{"formula": "carbon", "sg": "Fd-3m", "case": "substitutional Tc impurity (Tc_C), in the q = -1 charge state", "xc": "r²SCAN", "remark": "such values missed their lab check; one k-point can split like atoms by about 0.3 eV", "initial-state C 1s binding-energy shift from the perfect crystal (mean over 4 atoms 1.8 Å from the defect's centre) [eV]": -2.57, "initial-state C 1s binding-energy shift from the perfect crystal (mean over 12 atoms 2.6 Å from the defect's centre) [eV]": -0.92}